First-principles data

Task: estimate the RPBE on r2SCAN geometries result for Ni diffusion via vacancies in ditantalum nitride (P$\bar{3}$1m) (on Ta's site, paired with a vacancy of Ta) (remark: not checked against measurements; activation energies built on it missed their lab check).
Answer: migration barrier (within the (001) plane) 3.04 eV and upper bound on the migration barrier (in all three dimensions) 3.14 eV

Task: estimate the r2SCAN+rVV10//rev-vdW-DF2 result for the reaction Ru(CH3)Cp(CO)2* + O* → Ru(CH2)Cp(CO)2* + OH* on Ru(0001) (remark: this method puts whole depositions too far uphill).
Answer: reaction energy (each species adsorbed separately) 0.00 eV

Task: estimate the optB88-vdW//r2SCAN+rVV10 result for the reaction O-H* + HfCp2Me2 → O-Hf(C5H5)2Me* + CH4 (HfCp2Me2 = bis(cyclopentadienyl)dimethylhafnium) at a full inhibitor layer of trimethoxy(propyl)silane (bound by Si(nPr)(OMe)3 + H* → SiC5H13O2* + CH4O; 2.8 per nm²), less one molecule per cell, on non-crystalline SiO$_{2}$ with 4.1 surface OH groups per square nanometer (1.45 nm² cell) (remark: not checked against measurements; one patch of a glass that a learned potential made; the slab has a lower form).
Answer: transition-state energy (relative to the separated reactants) -0.15 eV, activation barrier (from the adsorbed state) 0.91 eV, shift of the transition-state energy by the inhibitor (inhibited less uninhibited surface, each at its best site) 0.90 eV, reaction energy (from the separated reactants to the adsorbed products) -2.56 eV and reaction energy (from the separated reactants to the separated products) -2.11 eV

Task: estimate the r2SCAN+rVV10 result for one H2 molecule in F-doped silicon oxide (SiOF) with 7 at.% F (amorphous Si$_{36}$F$_{8}$O$_{68}$ model) (at one cell's bottleneck, in a ring of 8 Si and 8 O atoms, centred 1.83 Å from the nearest atom of the undisturbed glass, closest contact H to F 2.09 Å) (remark: the glass is a bond-switching model).
Answer: length of the hop over the barrier 5.9 Å, largest net move of an atom of the glass in the hop over the barrier 0.5 Å, barrier of that single hop from its shallower side (at coarser settings) 0.15 eV and barrier of that single hop from its deeper side (at coarser settings) 0.49 eV

Task: estimate the ωB97M-V//ωB97X-D3(BJ) result for the reactant complex of the gas-phase oxidative addition Rh(acac)(cod) + HCl → RhH(acac)(cod)Cl (singlet; acac: acetylacetonate, cod: 1,5-cyclooctadiene) (remark: not checked against measurements).
Answer: enthalpy at 298 K relative to the separated reactants -29.9 kJ/mol

Q: What does r2SCAN on r2SCAN+rVV10 geometries give for a C atom (bonded to 2 C and N) of intact adsorbed aniline on clean (110) surface of RuAl (coverage 1.00 per nm²)?
A: The Bader charge of C (ground state) is 0.14 e, the Bader charge of C (with the core hole, counting its charge) is -0.93 e and the adsorbate's gain of Bader electrons with the core hole (which overstates the charge transfer) is 0.82.

Task: estimate the PBE0-D3(BJ)/SMD//B3LYP-D4 result for the aqueous cleavage of the Sn-O bond of Sn(OH)3-OIn(OH)2(H2O) (a cluster model of an oxide of In, Ga, Zn or Sn, such as IGZO or ITO) by water (3 further explicit waters, in pure water, hydrolysis) (remark: this method missed its lab check; includes the metal's uptake of water; the metal may hold too few waters; forms with a further bridge, which can be much lower, were left out).
Answer: Gibbs energy of the reactant complex relative to the separated reactants (25 °C) -82.4 kJ/mol, Gibbs energy of the transition state relative to the separated reactants (Sn-O breaks, 25 °C) -37.2 kJ/mol and Gibbs energy of the product complex relative to the separated reactants (25 °C) -41.7 kJ/mol

Task: estimate the r2SCAN with a full core hole result for an O atom (of a hydroxyl; neighbours In at 2.20 Å (which has 6 O), In at 2.23 Å (6 O), In at 2.27 Å (5 O); H at 0.999 Å; 1.0 Å from the defect) at interstitial H (charge +1; as a hydroxyl; nearest metals In at 2.6 Å, In at 2.6 Å, In at 2.7 Å, Ga at 2.8 Å and Ga at 2.9 Å) in amorphous 3:1:2 indium-gallium-zinc oxide (1 eV broadening, energy scale calibrated to ZnO's measured peak) (remark: not checked against measurements; a learned potential made the glass).
Answer: peak cross-section of the O K-edge absorption (1st of 2 peaks) 0.67 Mb and peak cross-section of the O K-edge absorption (2nd of 2 peaks) 1.60 Mb

Task: estimate the DFT-r2SCAN result for the Co$_{\mathrm{Ti}}$ defect in TiTaN$_{2}$ (I4$_{1}$/amd) (an ordered alloy).
Answer: Bader charge of Co 0.91 e, magnetic moment of Co 1.93 μB, relaxation volume 0.6 Å³ and shortest Co-N distance 2.17 Å

Q: What does LAK on r2SCAN geometries give for a Zn atom (neighbours O at 1.88, 1.88 and 1.94 Å; nearest metal Zn at 2.78 Å; 2.52 Å from the defect) at an O vacancy (charge +2; the missing O was bonded to 4 Zn; nearest metals Zn at 2.1 Å, Zn at 2.5 Å, Zn at 2.6 Å, Zn at 2.7 Å and Zn at 3.7 Å) in amorphous InZnO_x (In/Zn = 1/5) (remark: such values missed their lab check; a learned potential made the glass; includes a lasting rearrangement of the glass)?
A: The quadrupole coupling C_Q of ⁶⁷Zn is 43.6 MHz and the field-gradient asymmetry η is 0.38.

Task: estimate the r2SCAN + a Boltzmann size-effect model result for YRh$_{2}$Si$_{2}$ (I4/mmm) ((101) top surface, current in that plane and perpendicular to [010], single crystal with fully diffuse surfaces) (remark: not checked against measurements; its bulk resistivity comes from a calculation that missed its lab check).
Answer: square-wire resistivity at 295 K (5 nm wide) 35.5 μΩ cm, square-wire resistivity at 295 K (10 nm wide) 24.4 μΩ cm and square-wire resistivity at 295 K (20 nm wide) 19.0 μΩ cm

Q: What does DFT-HSE06 give for the Zn$_{\mathrm{Si}}$ defect in disilicon dinitride oxide (Cmc2$_{1}$) (net spin 1 μB at charge -1 and 0 μB at charge -2) (remark: such values missed their lab check)?
A: The emission width at 0 K (electron capture at charge -1) is 0.64 eV.

Q: What does HSE06 + transition-state theory with a kT/h prefactor give for three-coordinated Si defect (2 × Si, 1 × O neighbors) near the interface of Si(001) with SiO$_{2}$ (1.2 Å into the Si from interface 1, total charge 0, reaction: Si-H → H in one of that atom's back bonds) (remark: one path at one site in one model; this method missed its lab check)?
A: The log10 of the zero-point-corrected forward rate per second (at 125 °C) is -12.8 and the log10 of the zero-point-corrected forward rate per second (at 400 °C) is -2.1.

Q: What does ωB97M-V//r2SCAN+rVV10 give for the reaction Mo(CO)6 → MoC6O6* (in which the surface's Si-N bond parts) on amorphous Si3N4 with 4.3 F and 4.3 NH per nm² (1.16 nm² cell) (remark: not checked against measurements; its edge-sharing tetrahedra may be unusually reactive; one patch of a glass that a learned potential made; the slab has a lower form)?
A: The reaction energy (from the separated reactants to the adsorbed products) is -0.24 eV.

Task: estimate the r2SCAN-D4//ωB97X-D3(BJ) result for the gas-phase ligand exchange TiCpCl3 + Al(CH3)3 → Ti(CH3)CpCl2 + Al(CH3)2Cl (remark: not checked against measurements).
Answer: reaction enthalpy at 298 K -4.5 kJ/mol

Q: What does PBE0-D3(BJ)//ωB97X-D3(BJ) give for the gas-phase dissociative electron attachment e⁻ + Sn(OH)(dmap) → Sn(OH) + dmap⁻ (dmap: 1-dimethylamino-2-propoxo) (remark: not checked against measurements)?
A: The thermochemical threshold energy at 0 K is 2.32 eV.